DFT results

Rh₂Pt in Pnma, (100) face, 5.4 Å thick film / DFT-PBEsol / surface energy σ: 2.77 J m-2
BaNiCu₂ in R3m, (112̄0) face, 4.2 Å thick film / DFT-PBEsol / surface energy σ: 1.05 J m-2
antifluorite K₂IrBr₆, (111) face, 5.9 Å thick film / BEEF-vdW (remark: doubtful: it includes the strain energy of another functional's geometry) / surface energy σ: 0.13 J m-2
FePt₂Ni in I4̄m2, (100) face, 7.4 Å thick film / r²SCAN+rVV10 / surface energy σ: 2.58 J m-2
ThCr2Si2-type NpFe₂Ge₂, (100) face, 4.0 Å thick film / PBEsol+SOC (remark: doubtful: the reference from which the result counts may be unsound) / surface energy σ: 1.31 J m-2
FrPbBi in Imm2, (010) surface, 10.8 Å film / DFT-PBEsol / surface energy σ: 0.20 J m-2
Ti₂GeN in R3̄m, (112̄0) face, 4.5 Å thick film / DFT-PBEsol / surface energy σ: 2.03 J m-2
TiTaNbRu₃ in P4mm, (110) face, 8.6 Å thick film / DFT-PBEsol / surface energy σ: 2.60 J m-2
MgCdZnS3 in Imm2, (100) surface, 7.9 Å film / DFT-r2SCAN / surface energy σ: 0.54 J m-2
AgCu₂Al in P4mm, (110) face, 6.5 Å thick film / DFT-r2SCAN / surface energy σ: 1.23 J m-2
Cr₃Co in Cmcm, (001) face, 8.0 Å thick film / BEEF-vdW (remark: doubtful: it includes the strain energy of another functional's geometry) / surface energy σ: 2.96 J m-2
Ta₃Mo in Imma, (110) face, 7.9 Å thick film / DFT-r2SCAN / surface energy σ: 3.00 J m-2